Computed values

rhombohedral W$_{2}$CoIrSi$_{2}$ (R-3m, no. 166) / HSE / theoretical bandgap energy: 0.00 eV